Li2In3Si2Sb in No. 44 by r²SCAN -> E_form -0.20 eV per atom
NaAgPa2N4 in No. 164 by HSE -> E_form -1.21 eV per atom
Sn4Sb in No. 164 by r²SCAN -> E_form 0.01 eV per atom
L10 FeNi in No. 123 by OFR2 -> E_form -0.07 eV per atom